{"formula": "CoNi₃Cu₂(0001)", "sg": "P3̄m1", "case": "6.1 Å film", "xc": "HSE12s", "density of states within about 0.2 eV of the Fermi level [states/eV per atom]": 0.343, "spin polarisation near the Fermi level [%]": 52.46, "largest spin moment on one atom [μB]": 2.100}
{"formula": "Mn₂Hg₅(100)", "sg": "P4/mbm", "case": "4.9 Å film", "xc": "r²SCAN+rVV10", "density of states within about 0.2 eV of the Fermi level [states/eV per atom]": 0.449, "largest spin moment on one atom [μB]": 4.358}